First-principles data

| Compound | Symmetry | System | Functional | Remark | Result |
|---|---|---|---|---|---|
| SiCl4 adsorbed on hydroxylated anatase TiO2(001), with 4.7 terminal OH per nm² | - | coverage 0.78 per nm², intact | RPA+rSE@PBEsol//r²SCAN+rVV10 | not checked against measurements; probably bound too strongly, as single excitations are large; the real surface's reconstruction is left out | adsorption energy (negative if bound) -1.18 eV |
| wurtzite GaN | P63mc | Ag on Ga's site, net spin 1 μB at charge -1 and 0 μB at charge -2, in a metastable form at charge -1 | HISS | such values missed their lab check | vertical optical emission energy, conduction band to defect, charge -1 before capture 1.41 eV; E_abs for electron photoemission to the conduction band from q = -2 (vertical) 2.43 eV; vertical luminescence energy for valence-band hole capture, initial defect charge -2 1.63 eV; vertical optical transition energy for hole ionization at q = -1 2.64 eV |
| dissociative electron attachment to gas-phase ClNO yielding NO⁻ + Cl | - | - | ωB97M-V//ωB97X-D3(BJ) | not checked against measurements | reaction threshold energy from thermochemistry at 0 K 1.43 eV |
| amorphous InGaZnO4 with 6.9 OH per nm² | - | tetrakis(dimethylamido)hafnium adsorbed on a full inhibitor layer of butanethiol (bound by BuSH + OH* → C4H9S* + H2O; 5.2 per nm²), 1.16 nm² cell, gas at 10 Pa | transition-state theory on r²SCAN+rVV10 | not checked against measurements; one patch of a glass that a learned potential made; the slab has a lower form; with estimated vibrations | log10(equilibrium coverage) of the molecularly adsorbed species at 250 °C, as a fraction of sites and with reactions neglected -9.2 |
| cleavage of the Ga–P bond by aqueous OH⁻ in the Ga(OH)2(H2O)-PH2 cluster model of GaP | - | 4 extra explicit H2O, [etchant] = 1 M, hydrolysis pathway | ωB97M-V/SMD//B3LYP-D4 | this method missed its lab check; includes the metal's uptake of water; the metal may hold too few waters | ΔG_RC relative to isolated reactants (T = 25 °C) -55.3 kJ/mol; Gibbs energy of the intermediate relative to the separated reactants (with the bond broken and no new group other than water on the metal, 25 °C) 21.7 kJ/mol; Gibbs free energy of the product complex relative to the separated reactants at 25 °C -62.6 kJ/mol |
| SiH2(NHtBu)2 adsorbed on bare α-quartz SiO2(0001), closed by siloxane bridges | - | molecular adsorbate, areal density 0.70 nm⁻² | r²SCAN+rVV10 | - | sum of the net atomic Bader charges over the adsorbate 0.02 e; vacuum-level change caused by the adsorbate -0.02 eV |
| gaseous Et2S2⁻ | - | doublet, anion of: diethyl disulfide | ωB97X-D3(BJ) | - | zero-point vibrational energy 3.630 eV |
| the transition state of the gas-phase protolysis TiBr4 + HCl → TiBr3Cl + HBr | - | singlet path | ωB97X-D3(BJ) | - | absolute value of the imaginary frequency 479 cm^-1; overall charge on the first reactant's atoms by Hirshfeld (stockholder) partitioning -0.04 e |